Simulation summary

1. reaction Ru(cymene)(chd)* + O* → Ru(cymene)* + cyclo[CH(O)CH2CH2CHCHCH]* on Ru(10-15), chd: 1,3-cyclohexadiene, cymene: p-cymene: rev-vdW-DF2 (remark: the barrier may be far too high, as the path may not begin at the reactant's lowest pose) Ru-C distance in the transition state (breaking bond) 2.61 Å, C-O distance in the transition state (forming bond) 2.00 Å, magnitude of the transition state's imaginary frequency (rigid slab) 383 cm-1, net Bader charge on the adsorbate in the transition state -1.13 e, zero-point correction to the forward barrier -0.09 eV